PBEsol on r2SCAN geometries run on initially bare Si(100), with buckled dimers (p(2×2)), then modified (added HF: 1.7 per nm²), recoil ejection of H from the surface, kick along the outward normal to the H atom, which has 1 H-Si bond to the surface and lies 0.07 Å below the highest atom, 1.18 nm² cell at 0 K (remark: the same calculation in r2SCAN missed its lab check on differences between elements' cohesive energies) finished: ΔE for removal of neutral H to infinity (all atoms frozen) = 3.47 eV